MnZn in No. 221 by PBE => mean density of states in a window of roughly ±0.4 eV centred on E_F 0.558 states/eV per atom, spin polarisation near the Fermi level -43.54 %, largest local spin magnetic moment μ_spin 2.721 μB; vs experiment: Mn0.50Zn0.50 (alloy, β1, CsCl type, Pm-3m): ordered moment 3.4 μB (for Mn, canted, total Mn moment, neutron diffraction)
cotunnite-type BaCl2 by PBEsol => relative permittivity ε_r (electronic contribution, averaged over directions) 3.386, long-wavelength index of refraction (isotropic average) 1.840; vs experiment: refractive index 1.736 (α)
KO3Br in R3m, (11-20) surface, 14.8 Å film by PBEsol => CBM depth below vacuum 2.59 eV
Ca2Mg4As3N in No. 8 by HSE06+D4 => calculated band gap 1.15 eV